Pt$_{5}$Pd$_{2}$Zn (space group I4/mmm), Au dopant on a Pt site (next to 8 Pt and 4 Zn), 1 in 25 by PET-OMat-S (machine-learned potential) -> energy of substitution 0.47 eV
Sr2InReO6 (space group P21/c), (010) surface, 11.5 Å film by r2SCAN -> computed VBM–CBM gap 0.32 eV
ordered TiBr$_{0.5}$I$_{2.5}$ (space group Amm2), Se dopant on an I site (site 2 of 3), 1 in 20 by TM (remark: doubtful: the cells may differ in a second way, such as a distortion that only some of them made, so their differences needn't come from the stated change) -> total magnetic moment per cell 1 μB, maximum local spin moment 0.376 μB
ordered Mg$_{0.4}$Zn$_{0.6}$S$_{0.6}$Te$_{0.4}$ (space group R3m), (11$\bar{2}$0) slab, 4.1 Å film by r2SCAN -> computed VBM–CBM gap 3.49 eV
Li$_{2}$BaTiO$_{4}$ (space group I$\bar{4}$2m), neutral O vacancy defect, 32-atom cell by r2SCAN -> computed widest DOS gap near the Fermi level E$_{F}$ 2.987 eV, computed energy gap between occupied and unoccupied states 1.757 eV
Y2Pt3PdGa2 (space group P3m1) by HSE06 -> electronic density of states near the Fermi level (within about 0.4 eV) 0.428 states/eV per atom
Ta$_{11}$Nb (space group C2/m), neutral Ta vacancy defect (site 3 of 5), 36-atom cell, Ta-rich by mBEEF (remark: doubtful: it includes the strain energy of another functional's geometry) -> defect formation enthalpy ΔH$_{f}$ 3.51 eV
Mn$_{3}$Fe$_{3}$Ni$_{4}$ (space group P4/mmm), (110) slab, 3.5 Å film by PBEsol -> magnetization M 2.30 μB per atom
ordered Hg$_{0.4}$Zn$_{0.6}$S$_{0.6}$Se$_{0.4}$ (space group R3m), neutral Zn interstitial, 40-atom cell, from the pure elements by LDA (remark: doubtful: it includes the strain energy of another functional's geometry) -> defect formation enthalpy ΔH$_{f}$ 1.69 eV
Cd$_{6}$SeTe$_{5}$ (space group P1), Br dopant on a Se site, 1 in 4 by r2SCAN+SOC (remark: doubtful: it includes the strain energy of another functional's geometry) -> energy of substitution 0.83 eV
ordered BiOBr$_{0.5}$I$_{0.5}$, ultrathin sheet by PBEsol (remark: doubtful) -> electron affinity 4.92 eV
WPd$_{7}$Pt (space group Imm2) by EAM (force field) -> cell volume per atom 15.1 Å³/atom